First-principles data

Task: estimate the PBEsol result for YScIn2N4 (space group P4/mmm) (remark: doubtful: the gap is so narrow that the bands may be crossed or inverted).
Answer: calculated smallest direct gap 0.090 eV

Q: What does SCAN+rVV10 give for Mg2ZnO3 (space group I4/mmm) (at 16 GPa)?
A: The volume is 8.7 Å³/atom.

Task: estimate the SOGGA result for Sr3Se2Te (space group P-3m1).
Answer: energy of formation -1.89 eV/atom

Task: estimate the OFR2 result for AgTi3 (space group Pm-3n) (-2% isotropic strain within the (001) plane).
Answer: density of states within about 0.2 eV of the Fermi level 1.125 states/eV per atom, energy relative to the unstrained cell 12.07 meV/atom and mean in-plane stress, positive in tension -5.666 GPa

Task: estimate the PBEsol result for ordered Mg0.5Zn0.5 (space group Cmcm).
Answer: density of states within about 0.2 eV of the Fermi level 0.315 states/eV per atom, mean Fermi velocity 9.890 10⁵ m/s, Drude plasma energy (mean over directions) 7.692 eV and resistivity times mean free path, ρλ (mean over directions) 9.969 10⁻¹⁶ Ω m²

Q: What does optB86b-vdW give for CdLa2 (space group Cmcm) (remark: doubtful: it includes the strain energy of another functional's geometry)?
A: The energy of formation is -0.22 eV/atom.

Q: What does r2SCAN+D3(BJ) give for ordered VSe1.5Te0.5 (space group P-6m2) (lattice parameters set to Mo2Se3Te values)?
A: The lowest optical phonon at the zone centre (negative if imaginary) is 14.32 cm⁻¹.

Task: estimate the r2SCAN result for Br4Cl2InLiNa2 (space group P1).
Answer: mean electron mass 0.77 m_e